Within ωB97M-V/SMD//B3LYP-D4 with no outer waters, [In(C$_{9}$H$_{6}$NO)(H$_{2}$O)$_{4}$]2+ in water (octahedral, singlet, ligand bound by 1 phenolic O and 1 ring N; ligand, in any protonation state: 8-hydroxyquinolinate) (remark: a structure keeps a stray imaginary mode) is found to have a Wiberg bond order from In to the ligand's phenolic O of 0.44, a Wiberg bond index between In and the ring N of the ligand of 0.39, a lowest In–O(H2O) WBI of 0.29 and a greatest In–O$_{w}$ Wiberg index among the water ligands of 0.31.